Simulation summary

Task: estimate the RPBE result for Zn on the Ta site (Zn(Ta)) in cubic TaC (remark: not checked against measurements).
Answer: one third of the trace of the isotropic elastic dipole tensor, Tr(P)/3 (positive if the defect expands the lattice) -0.2 eV

Task: estimate the RPBE result for Co on Zr's site in rock-salt ZrN (space group Fm-3m) (remark: not checked against measurements).
Answer: one third of the trace of the isotropic elastic dipole tensor, Tr(P)/3 (positive if the defect expands the lattice) -4.9 eV

Q: What does r²SCAN give for a Pd interstitial defect (Pd(i)) in gallium phosphide (GaP) (most stable configuration on the diffusion path) (remark: not checked against measurements)?
A: The diagonal component of the isotropic elastic dipole tensor, P11 = P22 = P33 (charge state 0, positive for lattice expansion) is 5.5 eV.

Q: What does r²SCAN give for interstitial In in zinc-blende InP (space group F-43m) (in its lowest form at each charge)?
A: The principal value of the isotropic elastic dipole tensor, P, for q = +3 and EF = E_VBM (positive = expansive) is 14.6 eV.